r²SCAN+rVV10 gives methoxo(methyl)bis(methylcyclopentadienyl)hafnium adsorbed on a full inhibitor layer of acetic acid (bound by AcOH → C2H3O2* + ½ H2; 6.7 per nm²) on bare Cu(111) (1.48 nm² cell) a nearest-neighbor distance from the molecule's O to inhibitor H of 2.62 Å, a z-position of the precursor Hf relative to the top heavy atom of the undisturbed layer of 3.9 Å and an adsorbate net charge from Bader analysis of 0.00 e.
r²SCAN ΔSCF on r²SCAN+rVV10 geometries predicts that a surface N atom (bonded to 2 H and Si, and to Ga of the adsorbate; donating an H bond to N; level with the adsorbate-free surface's top heavy atom) beside intact adsorbed GaMe3 on β-Si₃N₄(0001) slab terminated by 6.0 NH₂ and 6.0 NH per square nanometer of surface (at a coverage of 0.67/nm²) (remark: its lab check passed, but had no case like this) has a N 1s binding energy (referenced to the vacuum level of the adsorbate-free surface, calibrated to one measured line) of 402.54 eV, a N 1s chemical shift referenced to the substrate's own N 1s line of 2.12 eV, an initial-state contribution to the N 1s core-level shift relative to the substrate peak of 1.47 eV and a relaxation contribution to the N 1s chemical shift with respect to the substrate peak of 0.65 eV.
transition-state theory on rev-vdW-DF2//r²SCAN+rVV10 gives the reaction [C2H3O2]* + Ru(cymene)(chd) → [C2H3O2]Ru(cymene)* + chd (Ru(cymene)(chd) = (1,3-cyclohexadiene)(p-cymene)ruthenium) at a full inhibitor layer of acetic acid (bound by AcOH + OH* → C2H3O2* + H2O; 0.7 per nm²) on model SiOCH: methylated a-SiO₂, 2.8 Si-CH₃ nm⁻², 1.4 OH nm⁻² (lateral cell area 1.45 nm², under 10 Pa of gas) (remark: not checked against measurements; from a constrained structure, not a true saddle; one patch of a glass that a learned potential made; the constraint may raise the top; the slab may have a lower form; the true top may be higher; with estimated vibrations) a log k (base 10, k in s⁻¹) for the surface reaction from the adsorbed state at 250 °C of -18.4.
ωB97M(2)//PBE0-D3(BJ) predicts that gaseous ZrMe (remark: a ground state's spin is unsure) has an energy of the quartet relative to the doublet of 8.7 kJ/mol.
PBEsol predicts that the step along [3-31] on the (110) surface of MoSi2 (C11b structure, unreconstructed, one layer high, from the vicinal (2 1 -3) surface with terraces 3.4 Å wide, mean over the Si atoms with 9 neighbours within 3.13 Å) has an outward relaxation perpendicular to the vicinal surface relative to the bulk-terminated position of 0.10 Å and an average change from bulk in the lengths of bonds to neighboring atoms of 0.1 %.
HSE06 on r²SCAN geometries gives a Zn atom (bonded to 4 O at 1.89 to 2.16 Å) in low-density a-InGaZnO₄ model with ρ = 5.53 g·cm⁻³ (defect-free, melt-quenched sample 4) (remark: such values missed their lab check; a learned potential made the glass) a ⁶⁷Zn C_Q of 39.4 MHz.
RPBE//rev-vdW-DF2 predicts that C₂H₄ adsorbed on the nitrogen-terminated (10-11) face of epsilon-phase TaN (remark: the same calculation in rev-vdW-DF2 missed its lab check) has an adsorption energy ΔE_ads (exothermic negative) of -1.30 eV and a ΔE_f [CH₄(g)/H₂(g) reference] of 1.13 eV.
binary-encounter-Bethe (BEB) theory on Hartree-Fock orbitals with an ωB97M-V threshold gives gaseous SiMe3(NiPr2) (name: (diisopropylamino)trimethylsilane) (remark: not checked against measurements) a total ionization cross section at an incident electron energy of 8 eV of 0.0632 Å², a total ionization cross section at an incident electron energy of 10 eV of 0.467 Å², a total ionization cross section at an incident electron energy of 12 eV of 0.931 Å², a total ionization cross section at an incident electron energy of 15 eV of 3.02 Å², a total ionization cross section at an incident electron energy of 20 eV of 9.70 Å² and a total ionization cross section at an incident electron energy of 30 eV of 19.6 Å².
r²SCAN on r²SCAN+rVV10 geometries gives a freestanding (110)-oriented tetragonal HfO₂ (P42/nmc) thin film with a thickness of 6 cation layers (top and bottom surfaces each with 1 O swapped for as many NH per 26 Å², Miller indices of the 3.6 × 3.6 × 5.2 Å cell) (remark: not checked against measurements; the film left that phase as it relaxed, and what it became depends on the search; sensitive to the arrangement of H) an unsigned vacuum potential jump ΔV_vac between opposite faces of 0.00 eV.
HSE06 gives interstitial H in amorphous Ga-Zn oxide (Ga:Zn = 2:1) (mean over 9 sites with 1 Ga + 1 Zn around the hydroxyl's O) (remark: a learned potential made the glass; not checked against measurements) a lowest single-hop barrier for proton transfer to another O, charge +1 of 0.92 eV.
r2SCAN gives a peroxide-type STH defect (q = +2) in a-InGaZnO (In/Ga/Zn = 1/3/6) (on atoms within a few Å of an O site at the VBM, initial O–Zn bond lengths 1.96, 1.96, 2.02 and 2.04 Å) (remark: a learned potential made the glass; not checked against measurements, and a related check on crystals missed; a single hole may be bound too weakly; one site in one model; a lower form of another sort isn't counted) an E_CBM - E(2+/1+) of 1.22 eV and an E(2+/1+) - E_VBM of 0.13 eV.
r²SCAN with semicore states predicts that an In atom (bonded to 6 O at 2.11 to 2.33 Å) in amorphous InGaZnO_x (In/Ga/Zn molar ratio 3/1/1) (defect-free, melt-quenched sample 4) (remark: such values missed their lab check, which had only other elements; a learned potential made the glass) has a QCC C_Q for In-115 of -195 MHz.